First-principles data

Crystal, Symmetry, Case, Functional, Result
Sc4PtAuAg6, I4mm, -, r2SCAN, density of states within about 0.4 eV of the Fermi level 0.402 states/eV per atom; shear modulus (Hill average) 41.14 GPa; Young's modulus (Hill average) 109.5 GPa; elastic constant C11 200.4 GPa; elastic constant C12 35.41 GPa; elastic constant C13 79.98 GPa
TaTi7N4, P3m1, -, r2SCAN, density of states within about 0.4 eV of the Fermi level 0.646 states/eV per atom
ZrCo6Ge4Si2, P-6m2, +1% biaxial strain in the (0001) plane, SCAN, density of states within about 0.4 eV of the Fermi level 0.527 states/eV per atom
MnPdSb4, P2/m, spins up-down-up-down, HSEsol, density of states within about 0.4 eV of the Fermi level 0.351 states/eV per atom; largest spin moment on one atom 3.189 μB
ZrSnPt3Se10, P3m1, -, optB88-vdW, density of states within about 0.4 eV of the Fermi level 0.190 states/eV per atom
Sc2Pt9Ga, P4/mmm, -, PBEsol, density of states within about 0.4 eV of the Fermi level 0.579 states/eV per atom; shear modulus (Hill average) 98.19 GPa; Young's modulus (Hill average) 258.5 GPa; elastic constant C11 330.9 GPa; elastic constant C12 186.0 GPa; elastic constant C13 186.4 GPa
YZr3N4, P63/mmc, -, PBEsol, density of states within about 0.4 eV of the Fermi level 0.296 states/eV per atom; shear modulus (Hill average) 152.3 GPa; Young's modulus (Hill average) 377.2 GPa; elastic constant C11 431.6 GPa; elastic constant C12 136.3 GPa; elastic constant C13 147.9 GPa
VO2, Pa-3, on the lattice of SnO2, TPSS, density of states within about 0.4 eV of the Fermi level 0.629 states/eV per atom; spin polarisation near the Fermi level 99.69 %; largest spin moment on one atom 1.209 μB